Simulation summary

| Crystal | Space group | Method | Atomic volume [A^3/atom] |
|---|---|---|---|
| ordered Cs1.5Rb0.5Te3 | No. 6 | DFT (r2SCAN) | 45.0 |